DFT (r2SCAN) run on hexagonal YSi2, dilute Nb impurity (remark: it replaces Si; with a chemical potential of 0.0 eV for the replaced atom) finished: solution energy referenced to the solute's elemental chemical potential = 0.62 eV